Computed values

1. CaMn2SnO6 [R3], Mg substituting for Mn (site 2 of 2), 1 in 8: HSE06 theoretical largest E_g near the Fermi energy 2.053 eV, theoretical HOMO-LUMO gap 2.053 eV, total spin moment per cell 27 μB, largest local magnetic moment (spin contribution) 4.313 μB
2. monoclinic Pb3Li8 [C2/m, #12]: OFR2 density of states within about 0.4 eV of the Fermi energy 0.240 states/eV per atom
3. cubic Al4Lu3LaO12 [Im-3m, #229]: MS1 effective mass of electrons 0.48 m₀
4. tetragonal Ga3Pt4ScLa2 [P-4m2, #115], V(Pt) (q = 0) (site 3 of 3), 30-atom host supercell, chemical potentials taken from the elemental phases: HSE06 (remark: doubtful: it includes the strain energy of another functional's geometry) defect formation enthalpy ΔH_f 3.04 eV
5. ferroelectric TaLiO3 [R3c, #161]: HSE03+SOC theoretical largest E_g near the Fermi energy 5.031 eV, theoretical HOMO-LUMO gap 5.031 eV; vs experiment: band gap 4.7 eV
6. Ti5Ru4Cu [P4/m]: PET-MAD-S 1.6 (machine-learned potential) formation energy -0.67 eV atom⁻¹
7. rhombohedral GeAs2Te4 [R-3m, #166], Cl(Te) (6-fold site), 1-in-16 replacement: r²SCAN+rVV10 substitutional energy -0.38 eV
8. monoclinic InPdBa (010) [C2/m, #12], 9.5 Å thick film: r2SCAN surface formation energy 0.80 J/m^2
9. Ti2Ga [Cmcm], Hf substituting for Ti (next to 4 Ga and 8 Ti), 1 in 24: optPBE-vdW (remark: doubtful: it includes the strain energy of another functional's geometry) substitutional energy 0.44 eV
10. Pt3Au2 [P-3m1], neutral C interstitial, 35-atom cell, Au-rich: BLYP (remark: doubtful: it includes the strain energy of another functional's geometry) defect formation enthalpy ΔH_f 1.74 eV
11. SrTlO2Br [P21/m], (010) surface, 4.4 Å film: HSE06 ionization energy 6.72 eV
12. monoclinic Cd5Au3 [C2/c, #15], Zn(Cd) (6-fold site), 1-in-20 replacement: r2SCAN substitutional energy -0.10 eV
13. rhombohedral SnCdPb2Te4 (11-20) [R3m, #160], 11.2 Å thick film: HSE06 theoretical energy band gap 1.08 eV
14. VGa2O4 [Imma]: r²SCAN+D3(BJ) density of states within about 0.4 eV of the Fermi energy 0.314 states/eV per atom, largest local magnetic moment (spin contribution) 2.224 μB
15. tetragonal CuCaO2 [P4/mmm, #123], Co(Cu), 1-in-8 replacement: PBEsol density of states within about 0.4 eV of the Fermi energy 0.293 states/eV per atom, spin polarization P close to the Fermi level -42.13 %, total spin moment per cell 2.488 μB, largest local magnetic moment (spin contribution) 1.767 μB
16. In2Al5As6Sb [R3m]: HISS theoretical HOMO-LUMO gap 0.697 eV
17. tetragonal Ga3MgBa [I-4m2, #119], Ba(Mg) (q = 0), 25-atom host supercell: r²SCAN+SOC density of states within about 0.4 eV of the Fermi energy 0.366 states/eV per atom
18. La3B2N4 [Immm]: N12 theoretical energy band gap 0.00 eV
19. trigonal Cs3F2Cl (10-10) [P-3m1, #164], 3.8 Å thick film: HSE06 average nearest-neighbor distance ⟨d_NN⟩ 2.735 angstrom, distance between the top and bottom atomic planes of the slab 3.534 angstrom, smallest interatomic separation 2.549 angstrom
20. rhombohedral CsBr3 (11-20) [R-3m, #166], 12.8 Å thick film: HSE06 surface formation energy 0.05 J/m^2
21. tetragonal TaSmNaKO5 [P4/nmm, #129]: PBEsol net magnetization 0.56 μB/atom
22. monoclinic C8N4H24BrCl [P2_1, #4]: r2SCAN G_VRH 5.66 GPa, E_Hill 14.60 GPa, formation energy referenced to the P21/c phases of C4N2H12Br and C4N2H12Cl 0.333 meV/atom, polycrystalline Poisson's ratio ν (Hill average) 0.291, longitudinal wave velocity of the polycrystalline aggregate 3.657 km/s, transverse wave speed c_T in a polycrystalline solid 1.987 km/s
23. LaSe2 [Immm], (100) surface, 4.3 Å film: r2SCAN electron affinity χ 3.30 eV
24. tetragonal HgFr2F2Cl2 (100) [I4/mmm, #139], 9.9 Å thick film: r2SCAN surface formation energy 0.20 J/m^2
25. tetragonal In4AgZr5 [P4/mmm, #123]: r²SCAN+rVV10 average volume per atom 21.2 Å^3/atom
26. tetragonal Cu2Ni3Co2 (100) [I4mm, #107], 3.7 Å thick film: r2SCAN work function Φ 4.23 eV
27. monoclinic Sc4AsTe4 (010) [C2/m, #12], 4.0 Å thick film: HSE06 work function Φ 4.04 eV
28. orthorhombic Au3Sb2 [Ibam, #72]: PBEsol formation energy -0.01 eV atom⁻¹
29. tetragonal Ir4ScY3 [P4/mmm, #123]: r2SCAN average volume per atom 19.0 Å^3/atom
30. hexagonal Al3RuSc2 (10-10) [P6_3/mmc, #194], 4.6 Å thick film: HSE06 density of states within about 0.2 eV of the Fermi energy 0.571 states/eV per atom
31. NiPtAg4Cu10 [Pm]: PBEsol density of states within about 0.4 eV of the Fermi energy 0.398 states/eV per atom, formation energy referenced to the R3m phases of NiAg2Cu5 and PtAg2Cu5 -9.544 meV/atom
32. orthorhombic GaTa3C [Cmcm, #63]: r2SCAN unit-cell edge length a 3.234 angstrom, b lattice parameter 10.78 angstrom, lattice constant c 8.362 angstrom